Simulation summary

Task: estimate the HSE06 result for AcPdI (R-3m).
Answer: calculated lowest direct bandgap 0.62 eV, calculated band gap including spin-orbit coupling 0.57 eV and calculated smallest same-k valence-to-conduction gap with SOC 0.64 eV

Task: estimate the HSE06 result for NiBr2F8 (P-1).
Answer: calculated lowest direct bandgap 4.55 eV

Q: What does HSE06 give for BaCaFe4O7 (Cc)?
A: The calculated lowest direct bandgap is 2.08 eV.

Task: estimate the HSE06 result for triclinic RbH2ICl8 (P-1, No. 2).
Answer: calculated lowest direct bandgap 3.22 eV, calculated band gap including spin-orbit coupling 2.86 eV and calculated smallest same-k valence-to-conduction gap with SOC 2.86 eV

Task: estimate the HSE06 result for rhombohedral AgMoCl6 (R-3, No. 148).
Answer: calculated lowest direct bandgap 0.82 eV

Q: What does r2SCAN give for cubic Hg3OCl4 (P2_13, No. 198)?
A: The calculated lowest direct bandgap is 2.13 eV and the calculated band gap including spin-orbit coupling is 1.86 eV.

Q: What does HSE06 give for RbPuNbO6 (C2)?
A: The calculated lowest direct bandgap is 3.26 eV.

Q: What does HSE06 give for β-Cu5O2(SeO3)2Cl2?
A: The calculated lowest direct bandgap is 2.98 eV.